LaPd3Al2 [Cmcm] / r²SCAN / CIE 1976 lightness: 79 / a* coordinate in CIELAB color space: 4 / b* (CIELAB color): 8 / CIELAB chroma C*: 9
Sc<sub>3</sub>Rh<sub>2</sub>Zn [P4/mmm] / r²SCAN / CIE 1976 lightness: 73 / a* coordinate in CIELAB color space: 5 / b* (CIELAB color): 12 / CIELAB chroma C*: 13
AuGa [I4/mcm] / r²SCAN / CIE 1976 lightness: 81 / a* coordinate in CIELAB color space: -5 / b* (CIELAB color): -3 / CIELAB chroma C*: 6
AcHg<sub>2</sub>Al<sub>2</sub> [P4/nmm] / r²SCAN / CIE 1976 lightness: 80 / a* coordinate in CIELAB color space: 1 / b* (CIELAB color): 0.00 / CIELAB chroma C*: 1
NbNiPd<sub>2</sub> [Pmmn] / r²SCAN / CIE 1976 lightness: 82 / a* coordinate in CIELAB color space: 1 / b* (CIELAB color): 0.00 / CIELAB chroma C*: 1
Sn<sub>5</sub>TeSe<sub>5</sub> [C2/m] / r2SCAN+rVV10 / CIE 1976 lightness: 80 / a* coordinate in CIELAB color space: -4 / b* (CIELAB color): 0.00 / CIELAB chroma C*: 4
Sc<sub>3</sub>Pt [Pnma] / r²SCAN / CIE 1976 lightness: 77 / a* coordinate in CIELAB color space: 0.00 / b* (CIELAB color): 9 / CIELAB chroma C*: 9
Ta5Ru4Rh [P4/mmm] / r²SCAN / CIE 1976 lightness: 78 / a* coordinate in CIELAB color space: -1 / b* (CIELAB color): -1 / CIELAB chroma C*: 1
ThSiS [I4/mmm] / r²SCAN / CIE 1976 lightness: 68 / a* coordinate in CIELAB color space: 0.00 / b* (CIELAB color): 0.00 / CIELAB chroma C*: 0.00
MgTiRhIn [P4mm] / r²SCAN / CIE 1976 lightness: 77 / a* coordinate in CIELAB color space: 1 / b* (CIELAB color): -3 / CIELAB chroma C*: 3
YNiRhIn [F-43m] / r²SCAN / CIE 1976 lightness: 75 / a* coordinate in CIELAB color space: 3 / b* (CIELAB color): -3 / CIELAB chroma C*: 4
MgGa<sub>5</sub> [Cm] / r²SCAN / CIE 1976 lightness: 96 / a* coordinate in CIELAB color space: 0.00 / b* (CIELAB color): -1 / CIELAB chroma C*: 1
Hf<sub>8</sub>Si [I4/mmm] / r²SCAN / CIE 1976 lightness: 79 / a* coordinate in CIELAB color space: 1 / b* (CIELAB color): 6 / CIELAB chroma C*: 6
Ba<sub>3</sub>Zn<sub>2</sub>Ga<sub>9</sub> [Immm] / r²SCAN / CIE 1976 lightness: 83 / a* coordinate in CIELAB color space: 1 / b* (CIELAB color): 0.00 / CIELAB chroma C*: 1
Ca<sub>3</sub>AgGe<sub>3</sub> [Cmcm] / r²SCAN / CIE 1976 lightness: 74 / a* coordinate in CIELAB color space: 1 / b* (CIELAB color): -2 / CIELAB chroma C*: 2
Ti<sub>2</sub>O [Cmcm] / r²SCAN / CIE 1976 lightness: 78 / a* coordinate in CIELAB color space: 1 / b* (CIELAB color): 0.00 / CIELAB chroma C*: 1